Q: What does ωB97M-V/SMD//B3LYP-D4 give for Si(OH)F$_2$–OSiH$_3$ + H2O (aqueous Si–O cleavage, SiO$_2$ cluster model) (model with 4 extra explicit waters, reacting associatively in pure water) (remark: this method missed its lab check)?
A: The gas-phase electronic energy term in the Gibbs free energy barrier ΔG‡ at 25 °C is 22.3 kJ mol⁻¹, the implicit solvation contribution to the free energy barrier at 25 °C is -41.5 kJ mol⁻¹, the zero-point energy contribution to the Gibbs free energy of activation at 25 °C is 5.9 kJ mol⁻¹, the thermal contribution to the activation enthalpy (excluding zero-point energy) at 25 °C is -6.1 kJ mol⁻¹ and the entropic contribution (−TΔS‡) to the Gibbs free energy of activation at 25 °C is 63.2 kJ mol⁻¹.

Task: estimate the DFT-r2SCAN result for substitutional hydrogen on an oxygen site, H_O, in amorphous indium gallium tin oxide (In:Ga:Sn = 4:1:1) (total charge +1, r(H–In)₁ = 1.87 Å, r(H–In)₂ = 1.97 Å, r(H···O) = 2.71 Å to the nearest O) (remark: a learned potential made the glass; this method's wavenumbers just missed their lab check).
Answer: top harmonic frequency among the H vibrations 1458 cm⁻¹ and Bader charge of the hydrogen atom -0.46 e

Q: What does r2SCAN+rVV10 give for a surface Si atom (bonded to Si and 4 Ti, and to W of the adsorbate; 0.1 Å below the adsorbate-free surface's top heavy atom) beside reacted WCl5 (split into Cl4W (on Si and Ti) and Cl (on Ti)) on bare TiSi$_2$ (001) substrate (C54 phase) (θ = 0.64 nm⁻²) (remark: the thin slab distorts; the surface is metastable, as it has a lower form; other products may be lower)?
A: The silicon–silicon bond length is 2.42 angstrom, the smallest bonded Si–Ti distance is 2.53 angstrom, the maximum bond distance r$_{max}$(Si–Ti) is 2.87 angstrom and the distance from surface Si to the bonded W atom of the adsorbate is 2.46 angstrom.

Task: estimate the harmonic transition-state theory on rev-vdW-DF2 result for the reaction Al(C2H5)3* → Al(C2H5)2* + C2H5* on Al/Ir-terminated IrAl(110) precovered with 2.9 CH2CHCH2 per nm² (1.02 nm² cell) (remark: this method missed its lab check on clean surfaces' barriers; an adsorbed state may be short-lived; it may split as it lands; the barrier may be too high, as the path starts above the reactants' lowest state; the layer rearranges into a higher form than its reference, and a lower one may exist; no saddle was found on the path; may be too fast, as any rise to the separated fragments isn't counted).
Answer: log10 k$_{fwd}$ (s⁻¹) at 200 °C 0.7, log10 k$_{fwd}$ (s⁻¹) at 300 °C 2.7 and log10 k$_{fwd}$ (s⁻¹) at 400 °C 4.2

Task: estimate the HSE06 ΔSCF on r2SCAN+rVV10 geometries result for a Cl atom (bonded to Ta) of intact adsorbed TaCl5 on β-Si$_3$N$_4$(0001) termination carrying 6.0 NH$_2$ + 6.0 NH per nm² (θ = 0.67 nm⁻²) (remark: not checked against measurements; a bond of the surface opens).
Answer: Cl 2p3/2 binding energy shift with respect to the mean Cl bonded to Ta in the free TaCl$_5$ molecule (5 atoms) -4.54 eV

Task: estimate the DFT-r2SCAN result for Ag diffusion along the Σ5(210)[001] STGB in fcc Ir (remark: this method missed its lab check).
Answer: energy difference between substitutional Ag and the most stable state of Ag there 0.00 eV, energy of the Ag–vacancy pair on the Ir lattice sites above the Ag ground-state configuration there 1.12 eV and E(Ag interstitial or interstitialcy) − E(most stable Ag state there) 1.84 eV

Q: What does DFT-r2SCAN give for a gallium-on-silicon substitution paired with fluorine in an interstitial position in 4H-SiC (4H polytype, charge 0, on the Si site with 4 C at 1.89 to 1.90 Å, atom: F with 1 C at 1.47 Å and 1 Ga at 1.83 Å, part of the defect)?
A: The ground-state q$_{Bader}$(F) is -0.72 e.

Task: estimate the DFT-r2SCAN result for one impact of a neutral 25 eV Kr atom on surface obtained by adding 10.2 Cl atoms per nm² to pristine Si(100) with tilted dimers in p(2×2) order (normal incidence at 0 K, aimed 0.1 Å off the highest Si, the path missing an Cl 1.0 Å above the top by 1.85 Å and a top-level Si by 0.10 Å) (remark: not checked against measurements; a longer run might end differently; one trajectory, not a mean).
Answer: post-impact energy of the relaxed slab and all species leaving it, kinetic energy excluded, with respect to the original slab and the isolated projectile 3.84 eV

Task: estimate the r2SCAN ΔSCF result for a Zn atom (neighbours O at 1.90, 2.01 and 2.03 Å; H at 1.57 Å; nearest metal Zn at 2.79 Å; 1.57 Å from the defect) at an O vacancy with one H 3.2 Å away (charge -1; as H on metal; the missing O was bonded to 1 In, 1 Ga and 2 Zn; the metals nearest to the vacant site are Ga at 1.5 Å, In at 1.9 Å, Zn at 2.2 Å, In at 3.0 Å and In at 3.6 Å) in amorphous InGaZnO_x (In/Ga/Zn molar ratio 2/1/2) (remark: not checked against measurements; a learned potential made the glass; metals trap two of the electrons, and in HSE06 such forms are almost never as stable as charge +1; without the cell's charged background, about 0.2 eV higher per unit of positive charge).
Answer: Zn 2p chemical shift in binding energy, referenced to the average of all Zn sites in the defect-free film 0.20 eV

Task: estimate the LAK on r2SCAN geometries result for SiGe (F-43m) with a substitutional selenium concentration of 1.5×10²¹ cm⁻³ (6.25% of the germanium sublattice) (ordered alloy, neutral dopants in a periodic supercell, undoped r2SCAN lattice parameters, without SOC) (remark: not checked against measurements; its carriers are neither clearly free nor bound).
Answer: computed VBM-referenced mean energy of the in-gap impurity band (IB) 1.11 eV, computed lower edge of the in-gap impurity band relative to the VBM 0.63 eV, computed maximum energy of the in-gap impurity band (IB), referenced to E$_v$ 1.29 eV, filling factor of the impurity band within the energy gap 99 %, weight of the in-gap impurity states on the Se site 15 % and total projected weight of the in-gap impurity states on Se's neighbors 39 %

Task: estimate the HSE06 at r2SCAN's lattice result for Si on Al's site next to a vacancy of N in wurtzite AlN (space group P63mc) (charge -1, Cs symmetry, local vibrational mode: the highest of 2, mostly of atoms other than the defect's Si, in a phonon gap) (remark: its lab check passed, but had no case like this).
Answer: vibrational frequency in the harmonic approximation 605 cm⁻¹

Q: What does ωB97X-D3(BJ) give for the gas-phase protonolysis of Ni(acac)2 with HCOOH, forming Ni(HCOO)(acac) and enol Hacac (Hacac: acetylacetone (enol), acac: acetylacetonate) (remark: a ground state's spin is unsure)?
A: The molar reaction entropy Δ$_r$S at T = 298 K and p = 1 bar is 18.3 J/(mol K) and the ΔZPE_rxn is 0.3 kJ mol⁻¹.

Q: What does DFT-r2SCAN give for a niobium-on-hafnium substitution paired with a silicon-on-hafnium substitution in monoclinic HfO$_2$ (net spin moment: 1 μB for charge -2, 2 μB for charge -3) (remark: may be a broken-symmetry spin state; the pair isn't bound at some charges; the host also self-traps holes; such values missed their lab check)?
A: The luminescence band width at 0 K for capture of a hole by the defect with charge -3 is 0.47 eV.

Task: estimate the r2SCAN+rVV10 result for a metal–ferroelectric–metal stack (P4mm PbZr$_{0.5}$Ti$_{0.5}$O$_3$ (001) film, IrO$_2$ (101) electrodes with O termination, short-circuited) (11 cation planes thick, ending in (Zr,Ti)O2, ordered alloy, rutile IrO2 strained to fit the film, abrupt single-domain model, planes counted from the interface that the polarization points away from) (remark: not checked against measurements; the electrode is strained by up to 5.9%; an electrode reconstructed).
Answer: DOS(E$_F$) of cation plane 1 0.045 per eV per cation, DOS(E$_F$) of cation plane 2 0.014 per eV per cation, DOS(E$_F$) of cation plane 3 0.0014 per eV per cation, DOS(E$_F$) of cation plane 4 0.00037 per eV per cation, DOS(E$_F$) of cation plane 5 4.6e-05 per eV per cation and DOS(E$_F$) of cation plane 6 1.7e-05 per eV per cation

Task: estimate the r2SCAN+rVV10 result for the band of the S-H stretch of SH bonded to Hf (one mode per cell) at the reacting site after the step O-HfI3* + H2S → O-HfI2(SH)* + HI (earlier: HfI4 binds at O-H and loses I as HI) on α-cristobalite SiO$_2$(101) surface with 4.9 single silanol groups per nm² (computational cell 1.6 nm² in area) (remark: such values missed their lab check in r2SCAN+rVV10; the product may have lower forms).
Answer: vibrational frequency in the harmonic approximation 2652 cm⁻¹, anharmonic frequency (Morse estimate) 2544 cm⁻¹ and harmonic wavenumber after deuteration (H → D) 1903 cm⁻¹

Task: estimate the DFT-PBEsol result for an unsupported 2.98-nm-thick nanosheet with (10$\bar{1}$0) faces, made of Co (space group P6$_3$/mmc) (thickness 28 atomic layers, cobalt outermost on each face, cut 0.71 Å above the subsurface layer, 300 K, current flow in the [1$\bar{2}$10] direction, resolved by atomic-sphere projection) (remark: a lower magnetic state may have been missed).
Answer: layer-resolved ballistic conductance fraction (layer 13 from the top) 3.5 % and layer-resolved ballistic conductance fraction (layer 14 from the top) 3.5 %